With TASK, we obtain for interstitial O near the a-ZrO2/a-Al2O3 interface (2.7 Å into the amorphous ZrO2 from interface 1, bonded to 1 Al + 1 O at charge +2, bonded to 3 Al at charge -2) (remark: one site in one model; a metastable level in HSE06; the glass itself may hold the carrier; includes a wider rearrangement of the stack; the defect moves or rebonds away from this site; not converged with the cell's size; its depth differs with its charge; the same calculation in HSE06 missed its lab check) a transition level above valence band of amorphous ZrO2 (0/-1) of 0.82 eV.

Calculations on missing O atom near the interface of amorphous ZrO2 with amorphous SiO2 (4.0 Å into the amorphous ZrO2 from interface 2, at a site bonded to 3 Zr) with HISS (remark: one site in one model; the same calculation in HSE06 missed its lab check) yield a transition level above valence band of amorphous ZrO2 (+1/0) of 4.11 eV.